Computed values

formula; case; functional; remark; initial-state Ga 1s binding-energy shift (relative to its element's mean in the defect-free film) [eV]; initial-state Ga 1s binding-energy shift (relative to the same atom without the defect) [eV]
amorphous InGaZnO4 cooled from the melt at 3 K/ps; "Ga atom (bonded to 4 O; 3.93 Å from the defect) at interstitial H (charge -1; as a hydroxyl; nearest metals Zn at 2.3 Å, Ga at 2.3 Å, In at 2.5 Å, Ga at 2.8 Å and In at 2.8 Å)"; r2SCAN; "not checked against measurements; a learned potential made the glass; it may ionize in a larger cell; metals trap two of the electrons, and in HSE06 such forms are almost never as stable as charge +1; without the cell's charged background, about 0.2 eV higher per unit of positive charge; with the core hole its sign may differ"; -0.46; -0.23
amorphous indium gallium oxide with an atomic In:Ga ratio of 1:1; "Ga atom (bonded to 4 O; to 5 O without the defect; 3.03 Å from the defect) at interstitial H (charge +1; as a hydroxyl; nearest metals In at 2.7 Å, In at 2.7 Å, In at 2.7 Å, Ga at 3.0 Å and In at 3.3 Å)"; r2SCAN; "not checked against measurements; a learned potential made the glass; without the cell's charged background, about 0.2 eV higher per unit of positive charge; with the core hole its sign may differ"; -0.06; 0.07
glassy Ga2O3; "Ga atom (bonded to 5 O; 3.20 Å from the defect) at an O vacancy holding two H (charge 0; as two H on metals; the missing O was bonded to 3 Ga; nearest metals Ga at 1.7 Å, Ga at 1.9 Å, Ga at 2.1 Å, Ga at 2.9 Å and Ga at 3.2 Å)"; r2SCAN; "not checked against measurements; a learned potential made the glass; with the core hole its sign may differ"; -0.12; 0.15
amorphous InGaZnO_x (In/Ga/Zn molar ratio 1/3/2); "Ga atom (bonded to 4 O; 3.33 Å from the defect) at interstitial H (charge +1; as a hydroxyl; nearest metals Ga at 2.3 Å, Zn at 2.4 Å, Zn at 2.7 Å, Zn at 2.7 Å and Ga at 3.2 Å)"; r2SCAN; "not checked against measurements; a learned potential made the glass; without the cell's charged background, about 0.2 eV higher per unit of positive charge; with the core hole its sign may differ"; 0.04; 0.06
amorphous InGaZnO_x (In/Ga/Zn molar ratio 2/1/1); "Ga atom (bonded to 5 O; 2.33 Å from the defect) at an O vacancy (charge +2; the missing O was bonded to 2 Ga and 1 Zn; nearest metals Zn at 2.0 Å, Ga at 2.2 Å, Ga at 2.3 Å, Ga at 2.5 Å and Ga at 3.3 Å)"; r2SCAN; "not checked against measurements; a learned potential made the glass; without the cell's charged background, about 0.2 eV higher per unit of positive charge; with the core hole its sign may differ"; 0.10; 0.55
amorphous indium gallium oxide with an atomic In:Ga ratio of 1:5; "Ga atom (bonded to 4 O; 3.59 Å from the defect) at an O vacancy holding two H (charge 0; as two H on metals; the missing O was bonded to 3 Ga; nearest metals Ga at 2.0 Å, Ga at 2.0 Å, Ga at 2.5 Å, Ga at 3.2 Å and Ga at 3.6 Å)"; r2SCAN; "not checked against measurements; a learned potential made the glass; with the core hole its sign may differ"; -0.21; -0.14
amorphous InGaZnO_x (In/Ga/Zn molar ratio 1/1/2); "Ga atom (bonded to 5 O; 3.54 Å from the defect) at interstitial H (charge -1; as a hydroxyl; nearest metals Zn at 2.5 Å, In at 2.6 Å, Zn at 2.6 Å, Zn at 2.9 Å and Zn at 3.0 Å)"; r2SCAN; "not checked against measurements; a learned potential made the glass; it may ionize in a larger cell; metals trap two of the electrons, and in HSE06 such forms are almost never as stable as charge +1; includes a lasting rearrangement of the glass; without the cell's charged background, about 0.2 eV higher per unit of positive charge; with the core hole its sign may differ"; -0.09; 0.03
amorphous In-Ga-Zn oxide (In:Ga:Zn = 1:3:6); "Ga atom (bonded to 5 O; 3.40 Å from the defect) at interstitial H (charge -1; as H on metal; nearest metals Zn at 1.6 Å, Ga at 2.4 Å, Zn at 2.8 Å, Zn at 2.9 Å and Zn at 3.0 Å)"; r2SCAN; "not checked against measurements; a learned potential made the glass; usually not the lowest form at this charge; without the cell's charged background, about 0.2 eV higher per unit of positive charge; with the core hole its sign may differ"; 0.36; 0.09